WICl₂ (Cmcm)
functional: r2SCAN+U+rVV10
D_calc: 5.35 g/cm^3
energy relative to the most stable decomposition products: 78 meV/atom

BeSiO₃ (Ibam)
functional: HSE06
calculated band-gap energy: 7.51 eV